Calculated properties

| formula | case | method | remark | transition state (TS) energy with the non-interacting neutral passivated defect and H2 gas molecule as the reference [eV] |
|---|---|---|---|---|
| C dangling bond back-bonded to three Si atoms near the Al2O3/4H-SiC(0001) interface | 0.9 Å into the 4H-SiC from interface 2, the C face, (000-1), of 4H-SiC against Al2O3, total charge 0, reaction: C-H + H′2 → C-H′ + HH′ | hybrid DFT (HSE06) | one path at one site in one model; more than one step, with one saddle converged; this method missed its lab check | 2.04 |
| an N dangling bond (backed by two Si) near the interface of Si3N4 on the polar faces of Al0.25Ga0.75N | 2.4 Å into the amorphous Si3N4 from interface 2, the N face, (000-1), of Al0.25Ga0.75N against Si3N4, total charge 0, reaction: N-H + H′2 → N-H′ + HH′ | r2SCAN+rVV10 | one path at one site in one model; an end point may not be fully relaxed; more than one step, with one saddle converged; not checked against measurements | 1.42 |